polar orthorhombic (Pca21) HfO2 with La on 12.5% of the cation sites, Ce on 6.25% of the cation sites and compensating vacancies on 3.12% of the O sites, stress-free, one quasi-random Hf26La4Ce2O62 cell; HSE06 (remark: not checked against measurements; the polar phase is strongly distorted); average ion-clamped dielectric constant ε∞: 4.43
bixbyite indium sesquioxide, Cr_In, charge 0, spin 3/2, on the In site with 6 O at a mean 2.18 Å, about S6 symmetry, nucleus: O with 1 Cr at 2.05 Å and 3 In at 2.16 to 2.23 Å, 2.05 Å from the atom with the most spin, mean of 6 alike; HSE06; principal component of A(¹⁷O) with the smallest absolute value: 1.14 MHz; principal component of A(¹⁷O) with the second-largest magnitude: 1.48 MHz; ¹⁷O HFC principal value Aii (greatest in magnitude): 4.81 MHz; core-polarization contribution to the ¹⁷O isotropic hyperfine coupling constant: -0.73 MHz
gas-phase electron-impact dissociative ionization Ta(SH)3 + e⁻ → Ta(SH)2⁺ (rearranged) + SH + 2e⁻; B2GP-PLYP-D3(BJ)//ωB97X-D3(BJ) (remark: not checked against measurements; a ground state's spin is unsure; the neutral has a lower form); 0 K thermochemical limit for the reaction: 9.85 eV
OH-terminated amorphous Al2O3 (7.2 OH nm⁻²), reaction AlMe3 → AlMe2* + Me* (AlMe3 = trimethylaluminium) at a full inhibitor layer of bis(dimethylamino)dimethylsilane (bound by SiMe2(NMe2)2 + H* → SiC4H12N* + C2H7N; 1.8 per nm²), 1.11 nm² cell, gas at 10 Pa; transition-state theory on ωB97M-V//r2SCAN+rVV10 (remark: not checked against measurements; from a constrained structure, not a true saddle; one patch of a glass that a learned potential made; the product can fall back, so it assumes a further step that takes 1 s; the slab has a lower form; the true top may be higher; with estimated vibrations); common logarithm of the net per-site reaction rate in s⁻¹ at 150 °C, competition from other reactions ignored: -11.4; common logarithm of the net per-site reaction rate in s⁻¹ at 250 °C, competition from other reactions ignored: -9.3; common logarithm of the net per-site reaction rate in s⁻¹ at 350 °C, competition from other reactions ignored: -9.9
pristine Si0.5Ge0.5(100) with buckled dimers in a p(2×2) arrangement, C atom (in C4H12NSi; bonded to 3 H and Si; one of 2 alike) of reacted SiMe2(NMe2)2 (split into C4H12NSi (on Ge and Si) and C2H6N (on Si)), coverage 0.82 per nm²; r2SCAN ΔSCF on r2SCAN+rVV10 geometries (remark: not checked against measurements; one random arrangement of the alloy; other products may be lower); C 1s core-level binding energy minus that of C bonded to 3 H and one Si in SiMe2(NMe2)2(g): 0.17 eV; initial-state shift ΔE_init(C 1s) relative to C bonded to 3 H and Si in a free SiMe2(NMe2)2 molecule: 1.78 eV; screening contribution to ΔBE(C 1s) relative to C bonded to 3 H and Si in gaseous (CH3)2Si[N(CH3)2]2: -1.61 eV
amorphous In-Ga-Zn oxide (In:Ga:Zn = 1:3:2), O vacancy (charge +1; the missing O was bonded to 1 In, 1 Ga and 1 Zn; nearest metals Ga at 1.7 Å, Zn at 2.0 Å, In at 2.5 Å, Ga at 3.1 Å and In at 3.5 Å); HSE06 (remark: not checked against measurements; a learned potential made the glass); energy above the average of the two neighbouring charge states (positive values indicate a form that is never stable): 0.88 eV
ZrO2:Sc,F (antipolar Pbca, Sc = 12.5% of cations, F = 6.25% of anions), stress-free, one quasi-random Zr28Sc4O60F4 cell; PBEsol (remark: not checked against measurements); energy difference from the polar Pca2_1 phase, E − E(Pca2_1): -8.7 meV per formula unit
α-cristobalite SiO2(101) surface with 4.9 single silanols/nm², etch step (*O)3SiCl + HF(g) → (*O)2SiClF + *OH (HF breaking the Si-O back bond), 1.63 nm² cell; HSE06-D3(BJ)//r2SCAN+rVV10; theoretical band gap of the thin slab before the reaction step, including surface states: 7.70 eV; HOMO level of the slab before the etch step (E_vac = 0): -9.13 eV; position of the slab's lowest empty level prior to reaction, with the vacuum level set to zero: -1.43 eV; theoretical electronic gap of the thin slab model at the TS geometry, counting surface states: 7.21 eV; theoretical electronic band gap of the product-adsorbed thin slab, with surface states included: 7.63 eV
amorphous Ga2O3, Ga atom (neighbours O at 1.86, 1.87 and 1.87 Å; H at 1.53 Å; nearest metal Ga at 2.95 Å; 1.53 Å from the defect) at an O vacancy holding one H (charge 0; as H on metal; the missing O was bonded to 3 Ga; nearest metals Ga at 1.8 Å, Ga at 2.0 Å, Ga at 2.1 Å, Ga at 3.2 Å and Ga at 3.4 Å); LAK on r2SCAN geometries (remark: a learned potential made the glass; this form is never the stable one in HSE06); integrated s spin density within the atom's PAW sphere: 0.012 electrons; p component of the local spin magnetization in the PAW sphere: 0.015 electrons; d-orbital spin population in the atom's PAW sphere: 0.004 electrons
C54 titanium disilicide, diffusion of Ti-site Ru via Ti vacancies, path: the lowest for long-range travel along one line; RPBE (remark: a rival form or path lies close; not checked against measurements); volume of migration, defined as +∂Em/∂p: 9.9 Å³; strain derivative of the migration barrier for biaxial strain in the (001) plane (tensile positive): -134 meV/%; dE_m/dε (uniaxial stress ∥ [100], tensile ε > 0): -66 meV/%
OH-terminated amorphous InGaZnO4 (6.9 OH nm⁻²), reaction O-H* + SiMe3(NMe2) → O-SiMe3* + HNMe2 (SiMe3(NMe2) = (dimethylamino)trimethylsilane), 1.16 nm² cell, gas at 10 Pa; transition-state theory on rev-vdW-DF2//r2SCAN+rVV10 (remark: this method missed its lab check on sticking probabilities; one patch of a glass that a learned potential made; the slab has a lower form); common logarithm of the net per-site reaction rate in s⁻¹ at 150 °C, competition from other reactions ignored: -0.8; common logarithm of the net per-site reaction rate in s⁻¹ at 250 °C, competition from other reactions ignored: -1.2; common logarithm of the net per-site reaction rate in s⁻¹ at 350 °C, competition from other reactions ignored: -1.4; common logarithm of the net per-site reaction rate in s⁻¹ at 450 °C, competition from other reactions ignored: -1.5
freestanding Hf0.5Zr0.5O2 membrane with (001) faces and 6 cation layers, derived from the polar oIII polymorph (Pca2_1), polar axis c, Hf and Zr in alternate planes, with 1 × (3 O replaced by 2 N) on each face per 26 Å² cell, faces named by its polarization as cut; r2SCAN+rVV10 (remark: not checked against measurements; the film left that phase as it relaxed, and what it became depends on the search); effective coordination number in cation layer 1, counted from the positively polarized surface: 4.8; effective coordination number in cation layer 2, counted from the positively polarized surface: 5.8; effective coordination number in cation layer 3, counted from the positively polarized surface: 6.7; effective coordination number in cation layer 4, counted from the positively polarized surface: 6.7; effective coordination number in cation layer 5, counted from the positively polarized surface: 5.8; effective coordination number in cation layer 6, counted from the positively polarized surface: 4.8
isolated Mo adatom on Mo(211); transition-state theory on r2SCAN+rVV10 (remark: this method missed its lab check on barriers; the slab's magnetism may be an artefact; the prefactor is assumed, and may be tenfold off); kex per path, adatom ↔ surface atom (T = 25 °C): 2.3e-09 s⁻¹; kex per path, adatom ↔ surface atom (T = 100 °C): 4.1e-05 s⁻¹; kex per path, adatom ↔ surface atom (T = 250 °C): 2.8 s⁻¹; kex per path, adatom ↔ surface atom (T = 400 °C): 1300 s⁻¹
diamond cubic Si (Fd-3m), Ag on Si's site next to interstitial H, charge -1, spin 1/2, about Cs symmetry, nucleus: Si with 4 Si at 2.35 to 2.36 Å, 3.8 Å from the atom with the most spin, mean of 2 alike, the lower in axial coupling's size of 2 such; HSE06 (remark: not fully relaxed; the isotropic part lacks core polarization); isotropic hyperfine constant a(²⁹Si): -12.2 MHz; anisotropic ²⁹Si hyperfine constant b (A∥ = a + 2b): -2.00 MHz
freestanding (110)-oriented film of rocksalt MgO (Fm-3m, 10 cation layers thick), 2×2 cell, with 1 H2O taken up on each face per 50 Å² cell; r2SCAN on r2SCAN+rVV10 geometries (remark: not checked against measurements); energy relative to the bulk rock salt (Fm-3m) phase and free H2O at 0 K: 260.5 meV per cation
TiN(111) with a mixed O/OH termination (O:OH = 2:1) filling all sites of the next N layer, B atom (bonded to 3 F, and to O of the surface) of intact adsorbed BF3, coverage 1.08 per nm²; RPBE ΔSCF on r2SCAN+rVV10 geometries (remark: its lab check passed, but had no case like this; an idealized termination); EB(B 1s) (EF = 0, calibrated to one experimental line): 194.18 eV
P-4m2 phase of Si3Ge in which carbon substitutes for 4.17% of the silicon atoms (1.5×10²¹ dopants per cm³), ordered alloy, periodic array of neutral dopants, site beside 4 Si, at the undoped r2SCAN lattice, site symmetry -42m, no spin-orbit coupling; TASK on r2SCAN geometries (remark: the same calculation in HSE06 missed its lab check; another form is close in energy, and other methods may prefer it); theoretical change in the gap between the host-like VBM and CBM on doping: -0.044 eV
amorphous indium gallium zinc oxide with an atomic ratio of In:Ga:Zn = 1:3:6, O atom (bonded to 1 In, 1 Ga and 1 Zn; 3.81 Å from the defect) at interstitial H (charge -1; as H on metal; nearest metals Ga at 1.6 Å, In at 2.4 Å, Zn at 2.9 Å, Ga at 2.9 Å and Ga at 3.0 Å); r2SCAN (remark: such values missed their lab check; a learned potential made the glass; usually not the lowest form at this charge); ¹⁷O C_Q: 4.53 MHz; EFG tensor asymmetry: 0.77
gaseous P(OEt)3, name: triethoxyphosphine; ωB97M-V//ωB97X-D3(BJ); O 2p character of the vertically ionized orbital: 40 %; P 3p character of the vertically ionized orbital: 30 %; P 3s character of the vertically ionized orbital: 19 %; C 2p character of the vertically ionized orbital: 4 %; RMS radius of the vertically ionized orbital: 1.7 Å
fragmentation of a free SeI molecule into Se⁺ + I⁻ by inelastic electron scattering; ωB97M-V//ωB97X-D3(BJ) (remark: not checked against measurements); 0 K thermochemical limit for the reaction: 8.65 eV
wurtzite aluminium nitride (P63mc, No. 186), Co_Al, neutral, 4 unpaired electrons, 1e20 defects/cm³; HSE06 (partly with r2SCAN force constants) + T-matrix and Boltzmann transport (remark: the same calculation in r2SCAN missed its lab check; leaves out scattering by the defect's spin or reorientation); κ_lat perpendicular to c at 300 K: 175 W/m·K; κph(300 K) along c: 173 W/m·K
electron-attachment-induced CO loss from gas-phase Co(CO)2(NO) giving Co(CO)(NO)⁻; ωB97M-V//ωB97X-D3(BJ) (remark: not checked against measurements; unsure, as CCSD(T) disagrees; spin-contaminated); 0 K thermochemical limit for the reaction: -0.29 eV
reaction TeCl(SH)(g) + e⁻ → TeCl⁺(g) + SH⁻(g) + e⁻; r2SCAN-D4//ωB97X-D3(BJ) (remark: not checked against measurements); 0 K thermochemical limit for the reaction: 8.81 eV
4H-carborundum (P63mc, No. 186), Au_Si, 4H polytype, hexagonal (h) Si site, neutral, 3 unpaired electrons; PBEsol (remark: from a small supercell, whose images affect the defect strongly); shortest Au–C distance around Au (×3): 2.10 Å; Au–C bond-stretching stiffness for each of the 3 C atoms closest to Au: 7.5 eV/Å²; 4th shortest Au–C interatomic distance: 2.12 Å; Au–C stretching force constant for the 4th nearest C atom: 6.9 eV/Å²
surface reaction CHOH* → COH* + H* on the Si-terminated PtSi(011) surface (axes b < a < c); harmonic transition-state theory on optB88-vdW//rev-vdW-DF2 (remark: the same calculation in rev-vdW-DF2 missed its lab check on barriers; the surface itself rearranges); base-10 logarithm of the per-site reverse rate constant in s⁻¹ at 300 °C and unit coverages: 3.0
anatase-type TiO2 doped with 1 Ti-site Mg and 2 O-site F per 8 formula units, lowest arrangement found, stress-free, space group Cm, the ideal anatase cell's axes a ≤ b; LDA (remark: not checked against measurements; includes local shifts around the defects); average polar shift of Ti in the a direction: 0.017 Å; polar displacement parallel to b averaged over titanium sites: 0.000 Å; polar displacement parallel to c averaged over titanium sites: 0.048 Å; ionic polarisation using formal charges: 8.3 μC/cm²
an isolated pair of neutral He and Sb atoms, lowest electronic state found, relative to the separate atoms; scalar-relativistic MP2 (remark: not checked against measurements); interaction energy ΔE_int at 1.4 Å: 5.316 eV; interaction energy ΔE_int at 1.5 Å: 4.059 eV; interaction energy ΔE_int at 1.6 Å: 3.261 eV; interaction energy ΔE_int at 1.8 Å: 2.414 eV; interaction energy ΔE_int at 2 Å: 1.463 eV; interaction energy ΔE_int at 2.2 Å: 0.839 eV
hydroxylated m-HfO2(-111) with 2.3 terminal and 2.3 bridging OH groups per nm², reaction O-H* + Ir(acac)3 → O-Ir(acac)2* + Hacac (first ligand exchange), 1.31 nm² cell; rev-vdW-DF2//r2SCAN+rVV10 (remark: not checked against measurements; a structure isn't fully relaxed); reaction energy with both reactants and products at infinite separation: 0.91 eV; reaction energy ΔE, separated reactants → separated products, at the most favorable site found: -0.79 eV; energy change from separated reactants to products still adsorbed on the surface: -0.72 eV
tetragonal BaTiO3(001) film (space group P4mm) between two short-circuited RuO2-terminated SrRuO3(001) electrodes, 17 cation planes thick, ending in BaO, cubic perovskite SrRuO3 strained to fit the film, abrupt single-domain model, with Ca in place of all the outermost cations at its top interface, polarized away from the top interface, at the interface that the polarization points toward; r2SCAN+rVV10 (remark: not checked against measurements); areal density of O(film)–Ru(electrode) contacts: 6.4 per nm²; smallest interatomic separation between film-side O and electrode-side Ru: 2.06 Å; avg. contact length, film O to electrode Ru: 2.06 Å; areal density of Ba(film)–O(electrode) contacts: 25.4 per nm²; smallest interatomic separation between film-side Ba and electrode-side O: 2.81 Å; avg. contact length, film Ba to electrode O: 2.81 Å
(0001) surface of β-Si3N4 with NH2 and NH coverages of 6.0 and 6.0 nm⁻², Si atom (in Cl5Si2; bonded to 2 Cl and Si, and to N of the surface) of the adsorbed product of the step N-H* + Si2Cl6 → N-Si(SiCl3)Cl2* + HCl (SiCl3 = trichlorosilyl), coverage 0.67 per nm²; r2SCAN ΔSCF on r2SCAN+rVV10 geometries (remark: its lab check passed, but had no case like this; the product may have lower forms); Si 2p3/2 XPS peak position on a binding-energy scale zeroed at the adsorbate-free surface's vacuum level and calibrated with one measured line: 106.61 eV; Si 2p3/2 core-level shift with respect to the substrate line: 1.94 eV; ΔBE_initial(Si 2p3/2) vs. substrate peak: 1.97 eV; ΔBE_final(Si 2p3/2) vs. substrate peak: -0.03 eV
the reaction SiH3CH3* → CH3* + SiH3* on Ni/Si-terminated NiSi(111); harmonic transition-state theory on optB88-vdW//rev-vdW-DF2 (remark: the same calculation in rev-vdW-DF2 missed its lab check on barriers); log₁₀ of the forward rate constant kf (s⁻¹) at 200 °C: -3.3; log₁₀ of the forward rate constant kf (s⁻¹) at 300 °C: -0.7; log₁₀ of the forward rate constant kf (s⁻¹) at 400 °C: 1.1; base-10 logarithm of the per-site reverse rate constant in s⁻¹ at 300 °C and unit coverages: -10.6; log10 of the reactive sticking coefficient at 300 °C: -12.0
an N vacancy near the interface of Si3N4 on the polar faces of Al0.25Ga0.75N, 4.0 Å into the amorphous Si3N4 from interface 2, the N face, (000-1), of Al0.25Ga0.75N against Si3N4, at a site bonded to 3 Si; TASK (remark: one site in one model; not converged with the cell's size; the same calculation in HSE06 missed its lab check); thermodynamic charge-state transition energy (+3/+1) from the valence band top of Al0.25Ga0.75N: 1.51 eV